Computed values

La2PtSn (space group Amm2)
functional: r²SCAN
volume-normalized absorption cross section of a small nanosphere in water (400–700 nm): 18 μm²/μm³
volume-normalized absorption cross section of a small nanosphere in water (700–1350 nm): 5.0 μm²/μm³

C20H10Br2N2 (space group C2/c)
functional: r2SCAN + spin-orbit coupling
valence-band spin splitting: 0.00 meV
VB spin-splitting coefficient α: 0.00 eV Å
SOC-induced conduction-band spin splitting: 0.00 meV
SOC-induced spin-splitting parameter α (conduction band): 0.00 eV Å

hexagonal Mo₁₅Sn₂S₁₉ (space group P6₃/m)
functional: r²SCAN
average Bader charge of Sn: 1.15 e
average Bader charge of Mo: 0.98 e
average Bader charge of S: -0.90 e

CaAgO2 (space group Cmme)
functional: r²SCAN
interband ε2 at 3 eV: 1.7
interband ε2 at 5 eV: 1.9